Computed values

| formula | system | method | remark | energy of the molecule beside the bond before it reacts (relative to the free gas and the empty glass) [eV] |
|---|---|---|---|---|
| glassy GeSe | reaction Ge-Ge + H2S → Ge-SH + H-Ge of one molecule with one Ge-Ge bond, at one 2.6 Å bond picked as typical, with the attacked Ge bonded to 3 Se and 1 Ge, and the leaving Ge to 2 Se and 1 Ge at angles of 94° and 103° to the bond | r2SCAN on r2SCAN+rVV10 geometries | not checked against measurements; a learned potential made the glass; other bonds change too | 1.16 |